MgCd3S2Te2 in Cm; DFT (PBEsol); mean electron mass 0.11 electron masses
Li3TaO4 in I-43m; DFT (r2SCAN); mean electron mass 1.36 electron masses
CsMgP in P4/nmm; DFT (r2SCAN); mean electron mass 0.46 electron masses
Al2Si2O7 in P21/c; DFT (PBEsol); mean electron mass 0.42 electron masses
Pb4Cd3TeS2Se4 in No. 8; DFT (PBEsol); mean electron mass 0.41 electron masses
BaAu2SiSe4 in No. 23; DFT (r2SCAN); mean electron mass 0.28 electron masses
CaMnOS in Cmc21; DFT (r2SCAN) (remark: not the ground state); mean electron mass 1.30 electron masses
Ta2VO6 in No. 162; LDA+U (remark: doubtful); mean electron mass 1.33 electron masses
Fr2NiH3F in No. 42; DFT (r2SCAN); mean electron mass 0.64 electron masses
B3AlNAsP2 in No. 6; hybrid DFT (HSE06); mean electron mass 0.33 electron masses
SnHg3S4 in No. 121; DFT (LDA); mean electron mass 0.28 electron masses
SrS3 in P-421m; DFT (r2SCAN); mean electron mass 0.65 electron masses
ordered Mg0.75Zn0.25Se in No. 121; hybrid DFT (HSE06); mean electron mass 0.19 electron masses
K3AgH4 in No. 44; WC; mean electron mass 0.70 electron masses
Mg2MnSe3 in No. 44; DFT (r2SCAN) (remark: not the ground state; doubtful); mean electron mass 0.19 electron masses
antimony selenide in No. 14; rVV10; mean electron mass 0.24 electron masses [measured: Sb2Se3 (Pnma): electron mass 2.2 m_e]
ordered BeIn2Si0.5Ge0.5N4 in No. 38; hybrid DFT (HSE06); mean electron mass 0.21 electron masses
ordered Na0.8Li0.2I in No. 71; DFT (PBEsol); mean electron mass 0.26 electron masses
SrSn2Se3 in Pmc21; r²SCAN+SOC; mean electron mass 0.19 electron masses
InGaSe3 in No. 36; rVV10; mean electron mass 0.08 electron masses
Cs2RbMg12As9 in No. 65; DFT (r2SCAN); mean electron mass 0.36 electron masses
AlPTe2Se2 in P1; SCAN; mean electron mass 0.56 electron masses
InSbS in No. 12, ultrathin sheet, 4-layer slab; r²SCAN+D3(BJ); mean electron mass 0.21 electron masses
Cs2SrPb2Se4 in No. 12; BEEF-vdW; mean electron mass 0.39 electron masses
Cd4Se2STe in Cm; DFT (r2SCAN); mean electron mass 0.11 electron masses
La3LuAl4O12 in No. 229; AM05; mean electron mass 0.51 electron masses
TiSn3S3Se5 in Pm; r²SCAN+rVV10; mean electron mass 0.68 electron masses
ordered In0.8Ga0.2P in No. 82; DFT (PBEsol); mean electron mass 0.06 electron masses
MgAg2SiSSe3 in No. 8; N12-SX; mean electron mass 0.20 electron masses
Ga6PAs5 in C2; DFT (PBEsol); mean electron mass 0.04 electron masses
ordered Ba0.25Sr0.75O2 in No. 25; DFT (r2SCAN); mean electron mass 1.68 electron masses
LiH2N in No. 15; r²SCAN+D3(BJ); mean electron mass 0.54 electron masses